DFT results

nickel substituting for a single rhodium atom 0.8 Å beneath the silicon-terminated (011) surface of RhSi in the MnP structure, indexed with b < a < c / RPBE on rescaled rev-vdW-DF2 geometries (remark: the same calculation in rev-vdW-DF2 missed its lab check on pure metals) / substitution energy E<sub>sub</sub> (Ni from FM bulk Ni, Rh to bulk Rh): 0.55 eV / segregation energy relative to the equivalent site 3.3 Å below the surface (negative if this site is favored): -0.08 eV
silicon (Si), substitutional W, charge state 0, 2 unpaired spins, defect concentration 1e20 cm⁻³ / r2SCAN + T-matrix and Boltzmann transport (remark: this method missed its lab check; leaves out scattering by the defect's spin or reorientation) / κ<sub>lat</sub>(200 K): 72.2 W/mK / κ<sub>lat</sub>(400 K): 45.8 W/mK / κ<sub>lat</sub>(600 K): 34.3 W/mK
reaction SiH3SiHSiH3* → SiH3SiH* + SiH3* on Mo/Si-terminated tetragonal MoSi2(110) / harmonic transition-state theory on optB88-vdW//rev-vdW-DF2 (remark: the same calculation in rev-vdW-DF2 missed its lab check on barriers; an adsorbate has partly split) / log10 of the forward rate constant in s⁻¹ at 200 °C: 8.1 / log10 of the forward rate constant in s⁻¹ at 300 °C: 9.0 / log10 of the forward rate constant in s⁻¹ at 400 °C: 9.6
selenium impurity at the CSL Σ9 (221)[1-10] symmetric tilt boundary in fcc copper, solute coverage of one atom per 0.77 nm² / PBEsol (remark: the same calculation in r2SCAN missed its lab check) / solute segregation energy to the lowest-energy site from a substitutional site in bulk Cu (negative if bound): -0.56 eV
gas-phase reaction Ru(C2H5)Cp(CO) + B(OH)(OSiH3)2 → RuH(OB(OSiH3)2)(C2H5)Cp(CO), second reactant: a molecular model of boron's hydroxyl; surface modeled: silica / transition-state theory with Eckart tunneling on PW6B95-D3(BJ)//ωB97X-D3(BJ) (remark: not checked against measurements) / log10 of the high-pressure-limit rate constant (cm³ molecule⁻¹ s⁻¹) at 100 °C: -28.1 / log10 of the high-pressure-limit rate constant (cm³ molecule⁻¹ s⁻¹) at 200 °C: -25.6 / log10 of the high-pressure-limit rate constant (cm³ molecule⁻¹ s⁻¹) at 300 °C: -24.0 / log10 of the high-pressure-limit rate constant (cm³ molecule⁻¹ s⁻¹) at 400 °C: -22.8
Ru (0001), bare, reaction [C2H3O2]* + Ru(EtCp)(NC4H4) → EtCp* + [C2H3O2]Ru(NC4H4)* (Ru(EtCp)(NC4H4) = (ethylcyclopentadienyl)(pyrrolyl)ruthenium) at a full inhibitor layer of acetic acid (bound by AcOH → C2H3O2* + ½ H2; 7.6 per nm²), 1.57 nm² surface unit cell / r2SCAN+rVV10 (remark: not checked against measurements; from a constrained structure, not a true saddle) / ΔE‡ relative to the separated reactants: 7.24 eV / reaction barrier from the adsorbed state: 7.78 eV
(2×1)-reconstructed Ge(100) surface with each dimer atom capped by a single H, etch step (*Ge)2GeF2 + HF(g) → (*Ge)GeF3 + *GeH (HF breaking the Ge-Ge back bond; once the site has reacted with 1 HF), 1.28 nm² supercell / transition-state theory on rev-vdW-DF2//r2SCAN+rVV10 (remark: r2SCAN+rVV10 missed its lab check on barriers) / base-10 logarithm of the reaction rate in s⁻¹ per unoccupied site, starting from the gaseous reactant at 1 Torr and 25 °C: -18.1 / base-10 logarithm of the reaction rate in s⁻¹ per unoccupied site, starting from the gaseous reactant at 1 Torr and 250 °C: -9.0 / base-10 logarithm of the reaction rate in s⁻¹ per unoccupied site, starting from the gaseous reactant at 1 Torr and 600 °C: -4.0 / log base 10 of the per-second reaction rate constant of the adsorbed species at 25 °C: -15.3 / log base 10 of the per-second reaction rate constant of the adsorbed species at 250 °C: -3.3 / log base 10 of the per-second reaction rate constant of the adsorbed species at 600 °C: 3.2
dissociation of adsorbed Al(C<sub>2</sub>H<sub>5</sub>)F<sub>2</sub> into Al(C<sub>2</sub>H<sub>5</sub>)F* and F* on Al-terminated Al<sub>3</sub>Ti(110) / RPBE//rev-vdW-DF2 (remark: this method puts whole depositions too far uphill) / energy change of the surface reaction, each species adsorbed on its own: 0.41 eV
TiP-type ZrAs (P63/mmc), r2SCAN structure / PBEsol + Boltzmann transport with a constant relaxation time (remark: the same calculation in r2SCAN missed its lab check on Hall coefficients for a constant mean free path) / ordinary R<sub>H</sub> at 295 K (H ∥ a, low-field limit, negative if electron-like): -16.0 ×10⁻¹⁰ m³/C / low-field ordinary Hall coeff. (295 K, B ∥ c, n-type negative): -8.50 ×10⁻¹⁰ m³/C / directionally averaged low-field Hall coefficient R<sub>0</sub> at T = 295 K: -13.5 ×10⁻¹⁰ m³/C
antipolar orthorhombic (Pbca) Hf<sub>0.5</sub>Zr<sub>0.5</sub>O<sub>2</sub> doped with 6.25 cat.% Ti, relaxed lattice parameters and positions (zero stress), one Hf<sub>15</sub>Zr<sub>15</sub>Ti<sub>2</sub>O<sub>64</sub> SQS, no configurational averaging / HSE06 on r2SCAN+rVV10 geometries (remark: not checked against measurements) / highest occupied electronic level measured from that of the polar Pca2_1 structure, with energies lined up at the anions: -0.11 eV / conduction band minimum relative to that of the polar Pca21 phase (aligned at the anions): -0.12 eV
α-quartz SiO2 (P3221), interstitial O next to interstitial O, charge +1, spin 1/2, about C2 symmetry, nucleus: Si with 4 O at 1.60 to 1.64 Å, 2.75 Å from the atom with the most spin, mean of 2 alike / r2SCAN on HSE06 geometries / atomic spin population (Voronoi partitioning): 0.000 electrons
gaseous Sn(CH2Ph)Cl2, name: (benzyl)dichlorotin / ωB97M-V//ωB97X-D3(BJ) (remark: not checked against measurements) / adiabatic ionization energy: 7.49 eV
AlH<sub>2</sub>(N(CH<sub>3</sub>)<sub>3</sub>) adsorbed on the Pt(111) surface / rev-vdW-DF2 (remark: this method missed its lab check; a pose with a barely broken bond is lower; some starts fell apart, so it may be short-lived) / formation energy relative to Al(s), CH<sub>4</sub>(g), NH<sub>3</sub>(g) and H<sub>2</sub>(g): 2.27 eV
gaseous SnI4⁺, doublet, cation of: tin tetraiodide / ωB97X-D3(BJ) / shortest centre–ligand Sn–I bond distance: 2.567 Å / longest Sn–I distance from the central atom to a ligand: 2.685 Å / minimum I-Sn-I angle: 73 ° / largest ∠I–Sn–I: 120 °
gaseous Si(NMe2)2(OiPr), name: bis(dimethylamido)(isopropoxo)silicon / ωB97M-V//ωB97X-D3(BJ) / cation energy change on optimisation from the neutral molecule's geometry: -1.64 eV / energy change of the anion on relaxation from the neutral geometry: -0.80 eV
the 180° domain wall on (10-10) in wurtzite AgI, the zigzag inversion boundary IDB* / HSE06 on r2SCAN+rVV10 geometries (remark: not checked against measurements; sensitive to the k-mesh; a lower form on the path isn't counted) / domain wall energy per unit area: 155.2 mJ/m²
gas-phase dissociation SiMeEt → SiEt + CH3 / ωB97M-V//ωB97X-D3(BJ) (remark: not checked against measurements) / bond dissociation energy (BDE) at 0 K: 3.23 eV
IrH(PF3)2 adsorbed on Si-terminated IrSi(011) (axes b < a < c) / rev-vdW-DF2 / q<sub>Bader</sub>(ads): -0.79 e / adsorption-induced work function change at a coverage of one adsorbate per 1.57 nm²: 0.17 eV / harmonic ν<sub>max</sub> of the adsorbate: 1504 cm^-1
strontium-doped HfO<sub>2</sub> in the polar Pca2_1 phase, Sr on 9.38% of cation sites with compensating V_O on 4.69% of O sites, σ = 0, Hf<sub>29</sub>Sr<sub>3</sub>O<sub>61</sub> SQS (one configuration), monodomain, direction 1 = longest axis, direction 3 = +P defined from the fluorite structure / r2SCAN (remark: not checked against measurements; the polar phase is strongly distorted) / stiffness coefficient C11: 293 GPa / stiffness coefficient C22: 356 GPa / stiffness coefficient C33: 326 GPa / stiffness coefficient C23: 121 GPa / stiffness coefficient C13: 78 GPa / stiffness coefficient C12: 120 GPa
silicon carbide (SiC) (P6<sub>3</sub>mc), 1/3[-1100](0001) slip, 4H polytype, glide set, 3% tensile strain normal to the slip plane, work against the constant normal stress included / r2SCAN / magnitude of the slip displacement vector: 1.777 Å
amorphous In-Ga-Zn oxide (In:Ga:Zn = 2:2:1), In atom (neighbours O at 2.07, 2.11, 2.11, 2.22 and 2.22 Å; nearest metal Ga at 3.27 Å; 2.59 Å from the defect) at interstitial H (charge +1; as a hydroxyl; nearest metals In at 2.6 Å, In at 2.8 Å, In at 2.9 Å, In at 3.0 Å and Ga at 3.1 Å) / HSE06 on r2SCAN geometries (remark: such values missed their lab check, which had only other elements; a learned potential made the glass; the sign means little, as η is near 1) / C_Q (e²qQ/h) of ¹¹⁵In: 195 MHz / EFG asymmetry parameter η: 1
amorphous form of InGaZnO<sub>4</sub>, O atom (bonded to 1 In and 2 Ga at 1.84 to 2.22 Å), pristine structure from quench run 7 / r2SCAN with semicore states (remark: such values missed their lab check; a learned potential made the glass) / ¹⁷O QCC (C_Q): 5.05 MHz
bcc W(110) roughened by a half-monolayer strip of its own atoms between two straight steps, steps about 12.9 Å apart, 71 Å² surface cell / r2SCAN (remark: not checked against measurements) / fraction of reflected electrons with conserved in-plane wavevector: 0.47 / share of reflected electrons that change band: 0.16
2D Ga<sub>2</sub>S<sub>3</sub> monolayer of the α-In<sub>2</sub>Se<sub>3</sub> structure type, at +1% biaxial strain, in a form that is polar, but stacked as AbBaC, on the polar form's lattice / r2SCAN+rVV10 (remark: not checked against measurements) / energy measured from that of the polar configuration: 4.54 meV per 5-atom cell